Q: What does ωB97X-D3(BJ) give for the transition state of the gas-phase reaction CoCp2 + Si(OCH3)(OSiH3)3 → Co(CH3O)Cp + Si(OSiH3)3(cyclo[CHCHCHCHCH]) (doublet path, step 2 of 2; second reactant: a molecular model of a methoxy group; surface modeled: silica) (remark: another of the model's groups binds in the highest saddle, which may lie too low; spin-contaminated)?
A: The Co-C distance (bond that the reaction breaks) is 2.37 Å, the Co-C Mayer bond order (bond that the reaction breaks) is 0.24, the Si-O distance (bond that the reaction breaks) is 1.87 Å, the Si-O Mayer bond order (bond that the reaction breaks) is 0.67, the Co-O distance (bond that the reaction forms) is 1.90 Å and the Co-O Mayer bond order (bond that the reaction forms) is 0.52.

Task: estimate the ωB97M-V//r2SCAN+rVV10 result for the reaction Ge-H* + Ti(NMe2)4 → Ge-Ti(NMe2)3* + HNMe2 (ligand exchange on a hydrogen-ended surface) on Ge(100) (2×1) surface with two H per dimer, one on each dimer atom (1.28 nm² cell) (remark: not checked against measurements; a lower path may exist).
Answer: activation barrier (from the adsorbed state) 0.55 eV, transition-state energy (relative to the separated reactants) -0.22 eV, reverse barrier (from the adsorbed products) 0.51 eV and overall barrier (largest rise from any state to a later one, desorption included) 0.55 eV

Task: estimate the DFT-PBEsol result for a supported Ni6 cluster on the bare (10-10) facet of ZnO in the wurtzite (B4) structure (lowest form found, unreacted with the surface) (remark: the same calculation in r2SCAN+rVV10 missed its lab check; rests on an intact structure that is metastable against reacting with the surface).
Answer: energy to split into adsorbed clusters of 3 and 3 atoms 1.44 eV

Q: What does r2SCAN+rVV10 give for the band of the symmetric C-H stretch of CH3 bonded to Ga (mixed with the symmetric C-H stretch of CH3 bonded to Si; 2 modes per cell) at the reacting site after the step Ga(CH3)3(g) → Ga(CH3)2* + CH3* (at two bonded surface atoms (bare Si and bare Si)) on otherwise hydrogen-terminated Si(110) surface (1.3 nm² cell) (remark: the product may have lower forms)?
A: The harmonic wavenumber (intensity-weighted mean) is 3012 cm-1, the anharmonic wavenumber (Morse estimate) is 2884 cm-1 and the harmonic wavenumber with D in place of H is 2160 cm-1.

Q: What does DFT-HSE06 give for the tungsten–fluorine complex (W_Hf–F_O) in ordered Hf0.5Zr0.5O2 [Pc, monoclinic] (polar orthorhombic phase, Hf and Zr in alternate (001) planes, charge 0, spin 3/2, on the O site with 2 Hf and 1 Zr at a mean 2.11 Å, about C1 symmetry, nucleus: W with 5 O at 2.04 to 2.16 Å and 1 F at 2.20 Å, part of the defect and with the most spin)?
A: The net spin on the atom (in its Voronoi cell) is 2.202 electrons, the net s spin on the atom (in its PAW sphere) is 0.124 electrons, the net p spin on the atom (in its PAW sphere) is 0.005 electrons, the net d spin on the atom (in its PAW sphere) is 2.049 electrons and the net f spin on the atom (in its PAW sphere) is 0.002 electrons.

Q: What does r2SCAN+rVV10 give for the ligand transfer F* + AlCl(CH3)2 → Cl* + AlF(CH3)2, which hands Cl to a top Sc atom (originally bonded to 5 F; already with 1 Cl in place of as many F) on ScF3(100) at its fivefold site (1.62 nm² cell) (remark: this method missed its lab check on barriers; a higher saddle may lie on the way; a lower path may exist; a more strongly bound state lies off this path; other bonds change too; the saddle covers only part of the step; the saddle may be that of another motion)?
A: The overall barrier (largest rise from any state to a later one, desorption included) is 2.38 eV.

Task: estimate the harmonic transition-state theory on r2SCAN+rVV10//rev-vdW-DF2 result for the reaction CH3CH2I* → C2H5* + I* on Ru(0001) precovered with 3.1 Me-amd per nm² (1.59 nm² cell, Me-amd: N,N'-dimethylacetamidinate) (remark: the same calculation in rev-vdW-DF2 missed its lab check on clean surfaces' barriers; any barrier to entering the layer is left out).
Answer: log10 of the reaction probability per collision from the gas (300 °C, if the layer doesn't block it) 0.0

Q: What does rev-vdW-DF2 give for an ordered monolayer of the thiol C11H25NS (R-SH → RS* + H*, R = 11-aminoundecyl, H* on a surface anion) on pristine GaN(10-10) (3.04 molecules per nm², 1 per cell) (remark: this kind of calculation missed its lab check; such tilts were far too large)?
A: The tilt of the tails from the surface normal is 58 degrees.

Q: What does LAK on r2SCAN geometries give for an O atom (bonded to 3 In and 1 Ga; 3.81 Å from the defect) at an O vacancy (charge 0; the missing O was bonded to 3 Ga; nearest metals Ga at 1.5 Å, Ga at 1.5 Å, Ga at 2.4 Å, Ga at 3.0 Å and Ga at 3.0 Å) in amorphous indium gallium oxide with an atomic In:Ga ratio of 1:2 (remark: such values missed their lab check; a learned potential made the glass; the sign means little, as η is near 1)?
A: The quadrupole coupling C_Q of ¹⁷O is 1.66 MHz.

Task: estimate the r2SCAN+rVV10 result for the reaction Pb(HCOO)* + F* → Pb vacancy + PbF(HCOO)(g) at a top Pb atom (originally bonded to 7 F) on β-phase PbF2(111) (1.35 nm² cell) (remark: not checked against measurements; may include a rearrangement of the surface; the vacancy's form may be peculiar to r2SCAN+rVV10).
Answer: desorption energy of the etch product 2.63 eV

Q: What does DFT-r2SCAN give for beryllium diffusing by the vacancy mechanism in Al2 Pt1 [Fm-3m, cubic] (on Al's site, paired with a vacancy of Al)?
A: The Bader charge of Be (at the transition state) is 1.50 e, the magnetic moment of Be (at the transition state) is 0 μB, the relaxation volume (at the transition state) is -10.4 Å³, the shortest Be-Pt distance (at the transition state) is 2.46 Å and the shortest Be-Al distance (at the transition state) is 2.83 Å.

Q: What does DFT-HSE06 give for H-decorated B_C near the interface of SiO2 on 4H-SiC(11-20) (2.2 Å into the 4H-SiC from interface 1) (remark: one site in one model; includes a wider rearrangement of the stack; the passivant doesn't stay bonded at the defect; its depth differs with its charge; not checked against measurements)?
A: The binding energy (positive if bound) relative to interstitial H 6.8 Å into the 4H-SiC (Fermi level at the VBM of 4H-SiC) is 0.84 eV.

Task: estimate the DFT-r2SCAN result for interstitial hydrogen in amorphous indium hafnium oxide (In:Hf = 5:1) (155-atom sample no. 3) (remark: a learned potential made the glass; the activation energy is too high, to judge by measurements on In-Ga-Zn oxides).
Answer: long-range migration barrier from the deepest site (charge +1) 1.23 eV

Task: estimate the r2SCAN+rVV10 result for monoclinic (P21/c) Hf0.5Zr0.5O2 with Sc on 6.25% of the cation sites and P on 6.25% of the cation sites (stress-free, one quasi-random Hf14Zr14Sc2P2O64 cell).
Answer: effective coordination number of P 4.0, mean bond length of P 1.554 Å, effective coordination number of O 3.0 and mean bond length of O 2.049 Å

Task: estimate the DFT-PBEsol result for single-layer TiOBr2 with the NbOI2-type structure (relaxed from a polar start) (remark: not checked against measurements).
Answer: valence band maximum relative to the vacuum above -6.673 eV and conduction band minimum relative to the vacuum above -5.393 eV

Q: What does DFT-HSE06 give for Pt_i diffusion in CuAu-type In0.5Ga0.5As (an ordered alloy, path: the lowest for long-range travel, charge 0) (remark: a rival form or path lies close; not checked against measurements)?
A: The lowest principal value of the saddle's elastic dipole less the ground state's orientation average (positive if it expands the crystal) is -4.1 eV, the middle principal value of the saddle's elastic dipole less the ground state's orientation average (positive if it expands the crystal) is -0.4 eV and the highest principal value of the saddle's elastic dipole less the ground state's orientation average (positive if it expands the crystal) is 2.8 eV.